Calculated properties

formula	space group	system	functional	remark	result
Hf₃Zr₃CoIn₂	P-62m	-	LDA	-	density of states within about 0.4 eV of the Fermi level 1.072 states/eV per atom
HfCo₂Al₅	I4/mmm	Au-for-Co substitution (Au_Co), 1 of 8 replaced	r²SCAN	-	density of states within about 0.4 eV of the Fermi level 0.377 states/eV per atom
Hf₂Nb₂TiC₅	R3m	neutral Nb monovacancy (V_Nb) (site 1 of 2), supercell of 40 atoms	rev-vdW-DF2	-	density of states within about 0.4 eV of the Fermi level 0.298 states/eV per atom
Hf3TiIn	Cmcm	Ta substituting for Hf (site 2 of 3), 16.7% Ta	HSEsol	-	density of states within about 0.4 eV of the Fermi level 0.617 states/eV per atom
Sr₃Si₅	P31m	Ge-for-Si substitution (Ge_Si) (8-fold site), 1 of 15 replaced	r²SCAN	-	density of states within about 0.4 eV of the Fermi level 0.290 states/eV per atom
Y5ScAsS5	P1	-	vdW-DF2	-	density of states within about 0.4 eV of the Fermi level 0.457 states/eV per atom
MoIr₃	P6₃/mmc	Pb-for-Mo substitution (Pb_Mo), 1 of 6 replaced	PBEsol	-	density of states within about 0.4 eV of the Fermi level 0.544 states/eV per atom
Hf₆In₂N	Fm-3m	-	SCAN	-	density of states within about 0.4 eV of the Fermi level 0.735 states/eV per atom
Mg₈SbAs₃N₂	Amm2	-	vdW-DF3-opt2	-	density of states within about 0.4 eV of the Fermi level 0.444 states/eV per atom
B2 UAs	-	Si-for-As substitution (Si_As), 1 of 16 replaced	r²SCAN	-	density of states within about 0.4 eV of the Fermi level 1.135 states/eV per atom; spin polarisation near the Fermi level 86.40 %; net spin moment of the cell 46.42 μB; largest spin moment on one atom 2.735 μB
Zr₄InGeN₂	P-6m2	neutral In monovacancy (V_In), supercell of 32 atoms	r2SCAN+D3(BJ)	-	density of states within about 0.4 eV of the Fermi level 0.462 states/eV per atom
Ti3PtC2	P63/mmc	-	HLE17	-	density of states within about 0.4 eV of the Fermi level 0.638 states/eV per atom
VSnS₃Se	Ima2	Cl-for-Se substitution (Cl_Se), with 16.7% chlorine	r2SCAN+rVV10	-	density of states within about 0.4 eV of the Fermi level 0.392 states/eV per atom; spin polarisation near the Fermi level 75.11 %; net spin moment of the cell 7.029 μB; largest spin moment on one atom 1.427 μB
SnSi3C2Ge2	P3m1	neutral Sn vacancy (site 2 of 2), 48-atom cell	GFN1-xTB (tight binding)	-	density of states within about 0.4 eV of the Fermi level 0.161 states/eV per atom
Zr₆Ni₂Si₅Ge	P1	pair arrangement: intermediate	PBEsol	-	density of states within about 0.4 eV of the Fermi level 0.491 states/eV per atom
LaAu₆Si₂	P4/mmm	Ga-for-Si substitution (Ga_Si), 1 of 8 replaced	r²SCAN	-	density of states within about 0.4 eV of the Fermi level 0.334 states/eV per atom
Pd₅BiAs	P4/mmm	neutral Bi on the As site (Bi_As), supercell of 28 atoms	HSE06	-	density of states within about 0.4 eV of the Fermi level 0.418 states/eV per atom
ZrNbSb	Pnma	-	r2SCAN+D3(BJ)-ATM+SOC	-	density of states within about 0.4 eV of the Fermi level 0.450 states/eV per atom
V₆Pb₂O	P-3m1	-	PBEsol	-	density of states within about 0.4 eV of the Fermi level 0.761 states/eV per atom
URuSb	P-62m	-	MS1	-	density of states within about 0.4 eV of the Fermi level 1.290 states/eV per atom; spin polarisation near the Fermi level 70.21 %; largest spin moment on one atom 2.083 μB
Cu₃NiTe₄	P-43m	-	LDA	-	density of states within about 0.4 eV of the Fermi level 0.731 states/eV per atom
Sr₄MgZn₃	Pmm2	-	optPBE-vdW	-	density of states within about 0.4 eV of the Fermi level 0.931 states/eV per atom
Pt₂CuAl	P4/mmm	neutral Al on the Pt site (Al_Pt), supercell of 32 atoms	BEEF-vdW	-	density of states within about 0.4 eV of the Fermi level 0.259 states/eV per atom
Sc₂Ti₂Sn₂O	I4/mmm	Cl-for-O substitution (Cl_O), 1 of 5 replaced	vdW-DF-C09	-	density of states within about 0.4 eV of the Fermi level 0.850 states/eV per atom
Sc₃Cu₇Zn₂	R-3m	Ag-for-Cu substitution (Ag_Cu) (7-fold site), with 14.3% silver	LDA	-	density of states within about 0.4 eV of the Fermi level 0.720 states/eV per atom
Y2Co12P7	P-6	S substituting for P (site 1 of 3), 1 in 14	LDA	doubtful: the cells may differ in a second way, such as a distortion that only some of them made, so their differences needn't come from the stated change	density of states within about 0.4 eV of the Fermi level 0.790 states/eV per atom; spin polarisation near the Fermi level -6.68 %; net spin moment of the cell 8.351 μB; largest spin moment on one atom 0.621 μB
TiRhCu4	F-43m	Sc substituting for Ti, 1 in 4	N12	-	density of states within about 0.4 eV of the Fermi level 0.659 states/eV per atom
Ni₅AuCu₂In₄	P3m1	-	r²SCAN	-	density of states within about 0.4 eV of the Fermi level 0.498 states/eV per atom
Cu	C2/m	-	WC	-	density of states within about 0.4 eV of the Fermi level 0.274 states/eV per atom
LaPt₃Sb	I4mm	-	rev-vdW-DF2	-	density of states within about 0.4 eV of the Fermi level 0.519 states/eV per atom
Cu₉Al₂Ge	P4/mmm	Sb-for-Ge substitution (Sb_Ge), 1 of 4 replaced	LDA	-	density of states within about 0.4 eV of the Fermi level 0.302 states/eV per atom
MgZr3Pd12	P4/mmm	neutral C interstitial, 32-atom cell	r²SCAN	-	density of states within about 0.4 eV of the Fermi level 0.316 states/eV per atom